DFT results

evGW0@r2SCAN run on CuAgGa2S2Se2 in P1, in the CuAgIn2S2Se2 lattice finished: calculated minimum vertical band gap = 0.696 eV
DFT-HSE06 run on ordered Mg0.75Zn0.25O in C2/m, ε_biax = -0.8% in the (010) plane finished: calculated minimum vertical band gap = 5.698 eV
HISS run on GaAl4As4Sb in I-4m2 finished: calculated minimum vertical band gap = 1.957 eV
GW (G₀W₀@r2SCAN) run on BeCd3SeTe3 in Pmm2 finished: calculated minimum vertical band gap = 1.817 eV
GW (G₀W₀@HSE06) run on SnGeSTe in R3m, ε_biax = +0.8% in the (0001) plane (remark: doubtful: the gap is so narrow that the bands may be crossed or inverted) finished: calculated minimum vertical band gap = 0.137 eV
DFT-PBEsol run on In2Ga3BP6 in Pmm2, in the In2Ga3BAs6 lattice finished: calculated minimum vertical band gap = 0.363 eV
GW (G₀W₀@r2SCAN) run on Rh2O3(II)-type Ga2O3 finished: calculated minimum vertical band gap = 4.832 eV [experiment: Ga2O3 (β, C2/m): smallest direct gap 4.9 eV (ARPES)]
evGW0@r2SCAN run on Ga2AlP3 in I-4m2 finished: calculated minimum vertical band gap = 2.646 eV
DD-r2SCANH run on In3Al2P4Sb in Imm2, ε = +1.6% along [100], all other strain components zero finished: calculated minimum vertical band gap = 1.562 eV
MS0 run on Cs3AgBr2 in I4/mmm finished: calculated minimum vertical band gap = 1.936 eV
DFT-PBEsol run on K2PdF6 in P-3m1 finished: calculated minimum vertical band gap = 2.121 eV
DFT-PBEsol run on Li2GaBTe4 in I-4 finished: calculated minimum vertical band gap = 1.749 eV
DFT-r2SCAN run on RbAuICl in R3m finished: calculated minimum vertical band gap = 3.744 eV
DFT (LDA) run on SeOF2 in Pca2_1, at 4 GPa finished: calculated minimum vertical band gap = 3.615 eV
rSCAN run on LaHS2 in P2_1/m finished: calculated minimum vertical band gap = 2.838 eV
evGW0@r2SCAN run on Al4NAs2Sb in I-4 finished: calculated minimum vertical band gap = 1.013 eV
DFT-HSE06 run on Ba4SbICl4 in Cm, ε = +1.5% along [010], all other strain components zero finished: calculated minimum vertical band gap = 2.388 eV
mBEEF run on Sr2SbBr in R-3m finished: calculated minimum vertical band gap = 1.798 eV
GW (G₀W₀@HSE06) run on YCd2BiO6 in R3 finished: calculated minimum vertical band gap = 3.212 eV
DFT-HSE06 run on Mg2Hg2S3Se in R3m, -3% biaxial strain in the (11-20) plane, other dimensions held finished: calculated minimum vertical band gap = 1.195 eV, elastic strain energy = 18.68 meV per atom, average in-plane stress (σxx + σyy)/2 (tensile > 0) = -4.181 GPa
WC run on AuPO4 in I-4 finished: calculated minimum vertical band gap = 1.896 eV
vdW-DF2 run on CdPb3SSeTe2 in Cm finished: calculated minimum vertical band gap = 1.087 eV
DFT-HSE06 run on K2ScInO4 in P2/m, in the K2TlInO4 lattice finished: calculated minimum vertical band gap = 4.182 eV
DFT-r2SCAN run on ordered Hg0.6Zn0.4Te in Imm2 finished: calculated minimum vertical band gap = 0.246 eV
DFT-HSE06 run on LuVS4 in C2/c, on the lattice of LuNbS4 finished: calculated minimum vertical band gap = 0.778 eV
DFT-PBEsol run on GeSi4C4Sn in I-4, +0.75% uniaxial deformation along [001] finished: calculated minimum vertical band gap = 1.032 eV
TASK run on In3AlSb2As2 in C2 finished: calculated minimum vertical band gap = 1.059 eV
DFT-HSE06 run on ordered MgS0.5Te0.5 in P3m1 finished: calculated minimum vertical band gap = 2.387 eV
DFT-r2SCAN run on Pb4HgS5 in I4 finished: calculated minimum vertical band gap = 1.285 eV
rSCAN run on Ba2TiPbO6 in Fm-3m finished: calculated minimum vertical band gap = 1.971 eV
HSE03+SOC run on Cd2GeSiP4 in I-4 finished: calculated minimum vertical band gap = 1.914 eV
v2-sregTM run on Li2ScTlS2Se2 in P1, -2.25% uniaxial deformation along [010] finished: calculated minimum vertical band gap = 2.097 eV